DFT results

Within r2SCAN+rVV10, the reaction OH(surface) + 1/2 F2(g) → F(surface) + 1/2 O2(g) + 1/2 H2(g) on rearranged form of amorphous Al2O3 with OH, after replacing 5.4 OH per nm² by F (1.11 nm² cell) (remark: not checked against measurements; a rebuilt layer, which a real surface needn't reach; one patch of a glass that a learned potential made) is found to have an average reaction energy from zero to this coverage of -0.76 eV.